Simulation summary

fluorinated monoclinic HfO2(-111) with a surface F density of 18.3 × 10¹⁴ cm⁻², C atom (bonded to 3 H and N; one of 6 alike) of intact adsorbed SiH(NMe2)3, at a coverage of 0.76/nm²
functional: PBEsol ΔSCF on r2SCAN+rVV10 geometries
remark: not checked against measurements; the surface is metastable, as it has a lower form; a bond of the surface opens
C 1s binding energy shift with respect to C bound to 3 H and one N in gaseous tris(dimethylamino)silane: 1.83 eV

the aqueous cleavage of the Ge-Si bond of Ge(SiH3)(OH)2-SiH3 (a cluster model of SiGe) by OH⁻, 6 further explicit waters, etchant at 1 mol/L, associative path
functional: ωB97M-V/SMD//B3LYP-D4
remark: this method missed its lab check
relative electronic energy of the product complex (separated reactants set to zero): -82.9 kJ mol⁻¹

the reaction Rh(hfac)(CO)2* → Rh(CO)2* + hfac* on Rh(111) precovered with 5.7 NH per nm², 1.57 nm² cell, hfac: hexafluoroacetylacetonate
functional: optB88-vdW//rev-vdW-DF2
remark: the same calculation in rev-vdW-DF2 missed its lab check on clean surfaces' barriers; the barrier may be too high, as the path starts above the reactants' lowest state
activation energy (Ea) relative to the adsorbed reactant state: 2.51 eV
ETS relative to the gas-phase reactant: -0.43 eV
ΔEa,app (covered − clean), with gas-phase reference states: 2.09 eV

bare (100)-oriented MgO surface, ordered monolayer of the thiol C8H18S (R-SH → RS* + H*, R = octyl, H* on a surface anion), molecular coverage 4.55 nm⁻², 2 per periodic cell
functional: rev-vdW-DF2
remark: this kind of calculation missed its lab check; such tilts were far too large; protons moved, so the layer isn't quite the equation's product
average angle between the molecular tails and the surface normal: 36 deg

Bi3SbTe6 (R-3m, no. 166), F_i defect, atomically ordered alloy
functional: DD-RSH-CAM
d_min(F–Bi), q = +1: 2.21 Å
d_min(F–Bi), q = -1: 2.50 Å

amorphous gallium-zinc oxide (1:5 Ga:Zn), O atom (of a hydroxyl; neighbours Zn at 1.95 Å (which has 4 O), Zn at 2.03 Å (4 O); H at 0.967 Å; 0.97 Å from the defect) at interstitial H (charge -1; as a hydroxyl; nearest metals Zn at 2.5 Å, Zn at 2.5 Å, Zn at 3.3 Å, Zn at 3.4 Å and Zn at 3.6 Å)
functional: HSE06 ΔSCF on r2SCAN geometries
remark: a learned potential made the glass; it may ionize in a larger cell; metals trap two of the electrons, and in HSE06 such forms are almost never as stable as charge +1; without the cell's charged background, about 0.2 eV higher per unit of positive charge
EB(O 1s) − ⟨EB(O 1s, defect-free film)⟩: 0.62 eV

one H atom on free-standing graphene with a single C vacancy whose 3 rim atoms are replaced by N, at its landing spot on the sheet
functional: r2SCAN+rVV10
perpendicular distance to the sheet mid-plane: 0.00 Å
QTAIM charge of H: 0.62 e
local moment of H in the PAW sphere: 0.00 Bohr magnetons
shortest guest–sheet H–N distance: 1.06 Å
maximum displacement d_max of any atom in the sheet: 0.19 Å
total m_spin: 0.00 Bohr magnetons

C2H2 on Co/Si-terminated CoSi2(110)
functional: r2SCAN+rVV10//rev-vdW-DF2
remark: the same calculation in rev-vdW-DF2 missed its lab check
binding energy to the surface (negative if bound): -3.03 eV
formation energy relative to CH4(g) and H2(g): 1.88 eV